DFT results

Crystal  Case  Theory  Remark  Result
amorphous In-Ga-Zn oxide (In:Ga:Zn = 2:1:1)  H on metal at an O vacancy holding one H (charge +1)  LAK on r2SCAN geometries  such values missed their lab check, which had only other elements; a learned potential made the glass; some sites include a lasting rearrangement of the glass  ²H nuclear quadrupole coupling constant C_Q (mean absolute value, 20 sites) 0.054 MHz; lower end of the range of ²H C_Q magnitudes at 20 sites 0.022 MHz; maximum magnitude of the ²H quadrupolar coupling constant C_Q over 20 sites 0.086 MHz; 1σ dispersion in the magnitude of C_Q (e²qQ/h) for ²H over 20 sites 0.018 MHz; size of the quadrupole coupling C_Q of ²H (mean over the 3 sites where it's bonded to 1 Ga and 1 Zn) 0.069 MHz; size of the quadrupole coupling C_Q of ²H (mean over the 3 sites where it's bonded to 2 In) 0.046 MHz
amorphous In-Ga-Zn oxide (In:Ga:Zn = 5:1:6)  H on metal at an O vacancy holding two H (charge 0)  HSE06 on r2SCAN geometries  such values missed their lab check, which had only other elements; a learned potential made the glass; some sites include a lasting rearrangement of the glass  ²H nuclear quadrupole coupling constant C_Q (mean absolute value, 8 sites) 0.058 MHz; lower end of the range of ²H C_Q magnitudes at 8 sites 0.041 MHz; maximum magnitude of the ²H quadrupolar coupling constant C_Q over 8 sites 0.086 MHz; 1σ dispersion in the magnitude of C_Q (e²qQ/h) for ²H over 8 sites 0.017 MHz